First-principles data

## CHC(ads) → CH(ads) + C(ads) on mixed-terminated (Al/Ni) NiAl(110)
harmonic transition-state theory on rev-vdW-DF2 results
remark: this method missed its lab check on barriers; the saddle has no imaginary mode on a rigid slab
decadic logarithm of the forward rate coefficient in s⁻¹ at 200 °C: -2.5
decadic logarithm of the forward rate coefficient in s⁻¹ at 300 °C: 0.2
decadic logarithm of the forward rate coefficient in s⁻¹ at 400 °C: 2.1
lg(k$_{rev}$/s⁻¹) at 300 °C, site-normalised, unit coverages: 2.9

## Ti(N(CH3)2)2 adsorbed on Si-terminated C49-TiSi2(021) (axes a < c < b)
rev-vdW-DF2 results
sum of net atomic Bader charges over the adsorbate: 0.23 e
work function change upon adsorption at one adsorbate per 1.36 nm²: -1.01 eV
largest harmonic frequency of the adsorbed species: 3009 cm⁻¹

## InGaZnO4 (P2/m), Al on Zn's site next to N on O's site, Ga and Zn ordered in rows, charge 0, on the O site with 2 Ga at 1.89 to 1.90 Å and 2 Zn at 1.99 to 2.34 Å, atom: N with 2 Ga at 1.89 Å, 1 Zn at 1.95 Å and 1 Al at 1.99 Å, part of the defect
r2SCAN ΔSCF results
remark: such values missed their lab check
N 1s core-level shift with respect to N_O in the -1 charge state: 0.76 eV
initial-state N 1s binding-energy shift with respect to the N_O defect with charge -1: 0.60 eV
core-hole screening contribution to the N 1s binding-energy shift with respect to substitutional N_O with charge -1: 0.16 eV

## unsupported 8-cation-layer ZrO$_2$ (001) slab cleaved from the tetragonal P42/nmc phase, indexed using lattice constants 3.6 × 3.6 × 5.2 Å, uncoated, variable-cell relaxation in plane, as-cut area basis
r2SCAN on r2SCAN+rVV10 geometries results
remark: not checked against measurements; the film left that phase as it relaxed, and what it became depends on the search
surface excess energy per unit area relative to the parent crystal, averaged over both sides: 1.032 J m⁻²
total energy relative to the bulk m-phase (P21/c): 287.8 meV per cation
unsigned vacuum potential jump ΔV$_{vac}$ between opposite faces: 0.00 eV